SevenNet-l3i5 (machine-learned potential) predicts that neutral Ga_Pd in Pd3Ga7 [Im-3m] (Ga-rich limit, 40-atom supercell) has a formation energy E_f of -0.03 eV.